Simulation summary

r²SCAN predicts that Lu<sub>2</sub>GeO<sub>5</sub> [C2/c] has a theoretical energy band gap of 4.32 eV.
r²SCAN gives the strontium zirconium nitride SrZrN<sub>2</sub> [R-3m] a ΔE<sub>f</sub> of -1.56 eV per atom.
r2SCAN+U predicts that the lithium magnesium iron oxide Li<sub>3</sub>Mg<sub>12</sub>FeO<sub>16</sub> [Im-3m] (remark: the magnetic order is undecided) has a total magnetic moment per atom of 0.09 μB/atom.
HSE06 gives H<sub>6</sub>O<sub>12</sub>N<sub>4</sub> [P-1] a theoretical smallest valence-to-conduction band separation at the same k-point of 4.40 eV.
HSE06 predicts that TlIn<sub>2</sub>Ga<sub>2</sub>O<sub>10</sub>As [R-3] has a theoretical energy band gap of 2.59 eV.
DD-r2SCANH with spin-orbit coupling predicts that scheelite-type MoPbO<sub>4</sub> has a theoretical energy band gap of 4.22 eV.
r2SCAN+rVV10 gives Mg<sub>4</sub>In<sub>15</sub>Bi intermetallic [P4/mmm] a Wulff shape elongation of 1, an ECS flatness of 1.2, an area-weighted mean surface energy from the Wulff construction of 0.51 J/m2 and a formation energy E<sub>f</sub> of 5 nm NPs of 0.065 eV per atom.
r²SCAN gives a (1 0 1) slab of Fe<sub>3</sub>Al<sub>2</sub> intermetallic [Pmmm] a vacuum work function of 4.66 eV.
r²SCAN gives the (001) surface of Hf4Ti2Os4Au3 [I4/mmm] a γ<sub>surf</sub> of 0.90 J/m2.
the study of adsorption in BEEF-vdW (on RPBE's structures) predicts that a (10-14) slab of ordered ScSb<sub>0.5</sub>As<sub>0.5</sub> [R-3m] (slab: large) has a Bayesian error estimate σ for the adsorption energy of oxygen (BEEF-vdW) of 0.34 eV.
r2SCAN+rVV10 gives the tantalum iron phosphide TaFeP [Pnma] an incompressibility of 291 GPa.
r²SCAN predicts that a (0 0 1) slab of zinc scandium selenide ZnSc<sub>2</sub>Se<sub>4</sub> [Pnma] has a γ<sub>surf</sub> of 0.59 J/m2.